Compound  Space group  Method  Magnetic moment per atom [μB per atom]
MoNi4Ru  Cmcm  r2SCAN  0.09
Cr5SiB2  #140  r2SCAN  0.00
CsTiSnBr6  C2  r2SCAN+U+rVV10  0.11
BaCoPuO5  C2/c  r2SCAN+U  0.62
C17H11MnN5S2  #15  r2SCAN+rVV10  0.14
Sc2CoGa  #225  r2SCAN  0.00
Na4CoCr3O8  #12  r2SCAN+U  0.19
Cs2AlPu3O12  #166  r2SCAN  0.17
BaHg2F8  C2  r2SCAN  0.00
Sr2Fe2As2N  #12  r2SCAN  0.00
CrV2MoO6  #146  r2SCAN+U  0.00
SrGd2Co2O7  #4  r2SCAN+U  0.00